DFT results

Fe8Ni8Ga6Si7 in Fm-3m
functional: PBE
mean atomic volume: 12.2 Å³/atom

CuAlTi2O6 in R3
functional: r2SCAN+D3(BJ)
mean atomic volume: 9.7 Å³/atom

ordered Zr₀.₅Ti₀.₅N in No. 166
functional: PBEsol
formation energy: -1.98 eV atom⁻¹

HfZrTiSiO8 in I-4m2
functional: r2SCAN
calculated energy gap: 4.15 eV